Simulation summary

aqueous [Cd(H3SiO4)2(H2O)4], octahedral, singlet, ligand bound by 2 O, protonated at O ×6; ligand, in any protonation state: silicate by ωB97M-V/SMD//B3LYP-D4 with no outer waters → lowest Wiberg bond index from cadmium to the ligand's O 0.13, max WBI(Cd–O) to the ligand 0.17, minimum cadmium–water Wiberg bond index 0.06, highest Wiberg bond index (WBI) between Cd and a coordinated water molecule 0.10